First-principles data

formula	functional	energy change from the start [eV]
Si: silicon with 2 N, 1 Si and 1 H added, in charge state +1, structure 38df44	PBEsol	-0.79